* YNiB4 in Pbam: r²SCAN average volume of yttrium atoms by Bader partitioning 12.3 Å3, average volume of nickel atoms by Bader partitioning 10.2 Å3, average volume of boron atoms by Bader partitioning 8.8 Å3
* Na6PbO5 in I4mm: r²SCAN average volume of sodium atoms by Bader partitioning 8.8 Å3, average volume of lead atoms by Bader partitioning 16.5 Å3, average volume of oxygen atoms by Bader partitioning 19.0 Å3